At the DFT (PBEsol) level, a gallium atom occupying a scandium lattice site (GaSc) in L12 Al₃Sc (remark: not checked against measurements) shows an isotropic principal value of the elastic dipole (positive if it expands the crystal) of 1.3 eV.
According to DFT (PBEsol), iridium at a substitutional site (IrNi) in Ni in Fm-3m (remark: the same calculation in RPBE missed its lab check) has an isotropic principal value of the elastic dipole (positive if it expands the crystal) of 6.8 eV.
At the DFT (PBEsol) level, chromium at a substitutional site (CrTa) in Ta in Im-3m (remark: this method missed its lab check) shows an isotropic principal value of the elastic dipole (positive if it expands the crystal) of -7.8 eV.
According to hybrid DFT (HSE06), interstitial Tc in diamond cubic Si in Fd-3m (in its lowest form at each charge) has an isotropic principal value of the elastic dipole (positive if it expands the crystal) (charge -1, Fermi level at the valence band top) of -0.1 eV.
According to RPBE, the vacancy (VPt) in fcc Pt (remark: the same calculation in PBEsol missed its lab check) has an isotropic principal value of the elastic dipole (positive if it expands the crystal) of -9.9 eV.
At the DFT (PBEsol) level, Pt on Ru's site in B2 RuAl in Pm-3m (remark: not checked against measurements) shows an isotropic principal value of the elastic dipole (positive if it expands the crystal) of 1.3 eV.
According to DD-r2SCAN, an iron atom occupying a magnesium lattice site (FeMg) in rock salt MgO (most stable geometry for each charge state) (remark: the supercell may bias an open shell's anisotropy; not checked against measurements) has an isotropic principal value of the elastic dipole (positive if it expands the crystal) (charge +1, Fermi level at the valence band top) of 0.6 eV.
At the RPBE level, Ti on Ag's site in Ag in Fm-3m (remark: the same calculation in PBEsol missed its lab check) shows an isotropic principal value of the elastic dipole (positive if it expands the crystal) of -0.5 eV.